Computed values

According to hybrid DFT (HSE06), a (11-20)-oriented surface of In₄N₃As (P3m1, no. 156) (7.3 Å film) has an electron affinity χ of 4.4 eV.
According to TASK, a (100)-oriented surface of RhPtNi₂ (I-4m2, no. 119) (7.3 Å film) has a N(E) within ~0.2 eV of E_F of 1.152 states/eV per atom, a spin polarization near E_F of -69.71 % and a maximum atom-resolved spin moment of 1.209 μ_B.
At the N12 level, Mg5AgZn2 (I4/mcm) shows an E_f of 0.0 eV atom⁻¹.
According to DFT (LDA), Cd replacing Al (Cd_Al) (3-fold site) in YAl₃C₃ (P6₃/mmc, no. 194) (1 in 24) (remark: doubtful: it includes the strain energy of another functional's geometry) has a substitution energy of 3.9 eV.
At the DFT-PBEsol level, Cl replacing C (Cl_C) (site 3 of 3) in Hf₄Ti₄C₅ (R3m, no. 160) (1 in 10) shows a substitution energy of 0.1 eV.
At the HSEsol level, a neutral Cu vacancy defect (Vac_Cu) in Pt₂CuGa (I4/mmm, no. 139) (32-atom cell) shows a N(E) within ~0.4 eV of E_F of 0.218 states/eV per atom.
According to MACE-MPA-0 (machine-learned potential), CoCu₃Al₄ (P4/mmm, no. 123) (remark: without LO-TO splitting) has a highest Γ-point phonon frequency of 343 cm⁻¹.
According to PET-OMAD-S+D3(BJ) (machine-learned potential), a (010)-oriented surface of Rb₅H₃Cl₂ (C2/m, no. 12) (4.3 Å film) (remark: doubtful: the cells may differ in a second way, such as a distortion that only some of them made, so their differences needn't come from the stated change) has a surface energy γ of 0.3 J/m2.